First-principles data

Formula	Space group	Case	Method	Remark	Result
bare a-InGaZnO4 surface	-	N atom (bonded to H and 2 C, and to Zn of the surface; donating an H bond to O) of intact adsorbed HNMe2, coverage = 0.86/nm2	HSE06 ΔSCF on r²SCAN+rVV10 geometries	its lab check passed, but had no case like this; one small patch, and a learned potential made the glass	N 1s binding energy (referenced to the vacuum level of the adsorbate-free surface, calibrated to one measured line) 406.23 eV
amorphous Ta2O5 with 4.7 OH per nm²	-	reaction O-H* + Ru(EtCp)2 → O-Ru(EtCp)* + EtCpH (Ru(EtCp)2 = bis(ethylcyclopentadienyl)ruthenium), 1.27 nm² cell	r²SCAN+rVV10	one patch of a glass that a learned potential made; the slab has a lower form	H–C separation at the saddle point for the bond that forms 1.10 angstrom; Ru–O separation at the saddle point for the bond that forms 2.97 angstrom; dTS(O–H) of the bond cleaved in the reaction 2.10 angstrom; Ru-C interatomic distance at the TS geometry (min. of 5 bonds broken in the reaction) 2.19 angstrom; longest ruthenium–carbon distance in the transition state among the 5 such bonds broken in the reaction 2.48 angstrom; lower bound on the imaginary frequency along the reaction coordinate at the transition state 38 cm-1
gaseous BCl2(OSiH3)	-	name: dichloro(siloxy)borane	ωB97M-V//ωB97X-D3(BJ)	the ion is at best metastable	r_rms (added-electron orbital, anion at its optimized geometry) 1.9 angstrom
a-InGaZnO (In:Ga:Zn = 1:3:2)	-	O atom (bonded to 1 In, 1 Ga and 2 Zn; 3.06 Å from the defect) at interstitial H (charge -1; as H on metal; nearest metals Ga at 1.5 Å, Zn at 2.6 Å, Ga at 3.0 Å, Ga at 3.0 Å and Ga at 3.1 Å)	r2SCAN	such values missed their lab check; a learned potential made the glass; usually not the lowest form at this charge; the sign means little, as η is near 1	oxygen-17 quadrupolar coupling C_Q -2.52 MHz; EFG tensor asymmetry 0.90
non-crystalline SiBCN with 8 atom % H (represented by Si28B24N54C8H10)	-	reaction Si-N + NH3 → Si-NH2 + H-N of one molecule with one Si-N bond, one representative 1.67 Å bond, attacked Si coordinated by 3 N and 1 C, leaving N by 3 Si at 124° and 140° to that bond	transition-state theory on r²SCAN+rVV10	not checked against measurements; the glass is a bond-switching model; other bonds change too; this glass's gap and easiest reactions may be those of defects; may be several orders of magnitude too high; the attacked bond doesn't fully break; no tunnelling or back reaction	log10 of the rate constant in s⁻¹ from the pre-reaction complex at 25 °C -9.1; reaction rate per bond at 25 °C in equilibrium with a gas reservoir at 1 bar (log10 of the value in s⁻¹) -66.6
cubic MgO	No. 225	tensile loading in the [100] direction, uniaxial stress state	r2SCAN	-	separation of the magnesium–oxygen neighbours most extended by the load at 0% applied tensile strain 2.098 angstrom; separation of the magnesium–oxygen neighbours most extended by the load at 1% applied tensile strain 2.119 angstrom; separation of the magnesium–oxygen neighbours most extended by the load at 2.5% applied tensile strain 2.150 angstrom; separation of the magnesium–oxygen neighbours most extended by the load at 5% applied tensile strain 2.202 angstrom; separation of the magnesium–oxygen neighbours most extended by the load at 7.5% applied tensile strain 2.255 angstrom; separation of the magnesium–oxygen neighbours most extended by the load at 10% applied tensile strain 2.307 angstrom
beta-Si3N4	-	Si_{N}-H_{i} pair, charge state 0, at the N site coordinated by 3 Si at 1.73–1.74 Å	r2SCAN	such values missed their lab check	initial-state N 1s core-level binding-energy shift relative to the perfect crystal, averaged over 2 atoms 2.7 Å from the defect center -0.17 eV; initial-state N 1s core-level binding-energy shift relative to the perfect crystal, averaged over 2 atoms 2.8 Å from the defect center -0.06 eV; initial-state N 1s core-level binding-energy shift relative to the perfect crystal, averaged over 2 atoms 3.1 Å from the defect center 0.09 eV; initial-state N 1s core-level binding-energy shift relative to the perfect crystal, averaged over 2 atoms 3.3 Å from the defect center -0.06 eV; defect-induced change in the 1s binding energy of one nitrogen atom 3.8 Å from the center of the defect (initial-state model, relative to the perfect crystal) 0.08 eV; initial-state N 1s core-level binding-energy shift relative to the perfect crystal, averaged over 2 atoms 4.3 Å from the defect center 0.20 eV
Cu2O(100) with 5.6×10¹⁴ cm⁻² bridging OH (copper native oxide model)	-	reaction O-H* + MoO2Br2 → O-MoO2Br* + HBr, 1.43 nm² supercell	rev-vdW-DF2//r²SCAN+rVV10	r2SCAN+rVV10 missed its lab check on barriers; an electron probably moves on adsorption; its electronic state is in doubt; the path was followed in a higher electronic state	ETS − EIS, with the adsorbed state as initial state (IS) 0.62 eV